Calculated properties

crystal & symmetry & method & result & experiment \\
\hline
Pt$_5$CoPdMn & Pmm2, no. 25 & PET-OMat-S (machine-learned potential) & shear modulus (Hill average) 72.49 GPa; Young's modulus (Hill average) 191.2 GPa; Poisson's ratio (Hill average) 0.319; longitudinal speed of sound in a polycrystal 4.035 km/s; transverse speed of sound in a polycrystal 2.080 km/s; elastic Debye temperature 282.3 K & - \\
CsCl-type RuSi & - & SevenNet-l3i5 (machine-learned potential) & shear modulus (Hill average) 71.30 GPa; Young's modulus (Hill average) 197.1 GPa; elastic constant C11 386.1 GPa; elastic constant C12 224.3 GPa; elastic constant C44 65.52 GPa; Poisson's ratio (Hill average) 0.382 & - \\
β-MgCl$_2$ & - & LDA & shear modulus (Hill average) 15.38 GPa; Young's modulus (Hill average) 38.84 GPa; Poisson's ratio (Hill average) 0.263 & - \\
ZnCd$_2$O$_3$ & Imm2, no. 44 & SevenNet-0+D3(BJ) (machine-learned potential) & shear modulus (Hill average) 21.82 GPa; Young's modulus (Hill average) 61.44 GPa; Poisson's ratio (Hill average) 0.408; longitudinal speed of sound in a polycrystal 4.741 km/s; transverse speed of sound in a polycrystal 1.871 km/s; elastic Debye temperature 255.9 K & - \\
AlPdLi$_2$ & F$\bar{4}$3m, no. 216 & PET-MAD-S 1.6 (machine-learned potential) & shear modulus (Hill average) 28.61 GPa; Young's modulus (Hill average) 75.10 GPa; elastic constant C11 86.11 GPa; elastic constant C12 57.10 GPa; elastic constant C44 44.96 GPa; Poisson's ratio (Hill average) 0.312 & - \\
zinc-blende CdSe & F$\bar{4}$3m, no. 216 & revPBE+D3(BJ) & shear modulus (Hill average) 12.42 GPa; Young's modulus (Hill average) 34.51 GPa; elastic constant C11 61.04 GPa; elastic constant C12 47.77 GPa; elastic constant C44 18.86 GPa & CdSe (F-43m): Young's modulus = 53 GPa (film, on GaSb (211)B substrate, nanoindentation); CdSe (P63mc): shear modulus = 15 GPa (polycrystal, 298 K) \\
Ru$_5$NbTa$_2$Ti$_2$ & P4/mmm, no. 123 & SevenNet-0 (machine-learned potential) & shear modulus (Hill average) 32.65 GPa; Young's modulus (Hill average) 93.52 GPa; elastic constant C11 262.0 GPa; elastic constant C12 207.0 GPa; elastic constant C13 214.5 GPa; elastic constant C33 266.2 GPa & - \\
Si$_3$Ge$_3$N$_8$ & C2, no. 5 & PET-MAD-S 1.6 (machine-learned potential) & shear modulus (Hill average) 133.1 GPa; Young's modulus (Hill average) 337.4 GPa; Poisson's ratio (Hill average) 0.268; Vickers hardness (empirical estimate) 20.09 GPa; longitudinal speed of sound in a polycrystal 9.400 km/s; transverse speed of sound in a polycrystal 5.292 km/s & - \\